Na2C2 (sodium carbide) in I4_1/acd, no. 142 by DFT-r2SCAN -> average electron effective mass 0.76 m_0
CsFH2Sr in P4/mmm, no. 123 by DFT-r2SCAN -> average electron effective mass 0.47 m_0
Br5ClK6 in C2/m, no. 12 by r²SCAN+rVV10 -> average electron effective mass 0.40 m_0
Cs2PdBr3Cl in Amm2 by r²SCAN+rVV10 -> average electron effective mass 1.20 m_0
MgInCl3 (magnesium indium chloride) in Pnma, no. 62 by r²SCAN+rVV10 -> average electron effective mass 0.47 m_0
K3CeSc2S6 in C2/m by DFT-r2SCAN -> average electron effective mass 0.96 m_0
NiMo2Re2S8 in Imm2 by DFT-r2SCAN -> average electron effective mass 2.20 m_0
Na2SeO4 (sodium selenate) in Fddd, no. 70 by DFT-r2SCAN -> average electron effective mass 0.54 m_0
double perovskite NdO6Sr2Ta by DFT-r2SCAN -> average electron effective mass 0.82 m_0
RbNdMnTe3 (rubidium neodymium manganese telluride) in Cmcm, no. 63 by r²SCAN+rVV10 -> average electron effective mass 1.70 m_0
Cs2U2W2O13 (cesium uranium tungsten oxide) in P-1, no. 2 by DFT-r2SCAN -> average electron effective mass 2.30 m_0
RbNi2Se3 (rubidium nickel selenide) in R-3m, no. 166 by DFT-r2SCAN -> average electron effective mass 0.40 m_0
Zn2Si2SbAs3 in C2 by DFT-r2SCAN -> average electron effective mass 0.17 m_0
BaScTe2F in P4/mmm by r²SCAN+rVV10 -> average electron effective mass 0.30 m_0
Na3CrPu2Se6 (sodium chromium plutonium selenide) in C2/m, no. 12 by DFT-r2SCAN -> average electron effective mass 2.30 m_0
C8H8CdN4S2 in C2/c, no. 15 by r²SCAN+rVV10 -> average electron effective mass 1.50 m_0
PbNiCr2O8 (lead nickel chromium oxide) in P-3m1, no. 164 by r²SCAN+U -> average electron effective mass 2.50 m_0
NaAlMo2O8 (sodium aluminum molybdate) in P-3m1, no. 164 by DFT-r2SCAN -> average electron effective mass 4.20 m_0
In2SeTe3Zn in P1, no. 1 by r²SCAN+rVV10 -> average electron effective mass 0.16 m_0
CsRbCuF6 (cesium rubidium copper fluoride) in C2, no. 5 by DFT-r2SCAN -> average electron effective mass 26.00 m_0
O3RaSe in P2_1/m, no. 11 by DFT-r2SCAN -> average electron effective mass 1.70 m_0
Na2MnGeS4 in I-4 by DFT-r2SCAN -> average electron effective mass 2.60 m_0
F8Nb2O in P2/c, no. 13 by r²SCAN+rVV10 -> average electron effective mass 18.00 m_0
BaBeBr4 in Pnna by r²SCAN+rVV10 -> average electron effective mass 1.30 m_0
Li2OsO4 in P-1 by DFT-r2SCAN -> average electron effective mass 7.50 m_0
Tl2CdNpS4 in P2/m by r²SCAN+rVV10 -> average electron effective mass 6.80 m_0
C8H5N4NaO4 in P-1, no. 2 by r²SCAN+rVV10 -> average electron effective mass 6.60 m_0
LiPSe4Tl2 in I-4, no. 82 by r²SCAN+rVV10 -> average electron effective mass 0.88 m_0
CrTiSnO6 (chromium titanium tin oxide) in P4_2nm, no. 102 by r²SCAN+U -> average electron effective mass 7.40 m_0
BaOSeZn in Cmcm, no. 63 by DFT-r2SCAN -> average electron effective mass 0.27 m_0
C9H13NO6S in P2_1, no. 4 by r²SCAN+rVV10 -> average electron effective mass 19.00 m_0
Tl2SrNb2O7 in C2/m by r²SCAN+rVV10 -> average electron effective mass 0.62 m_0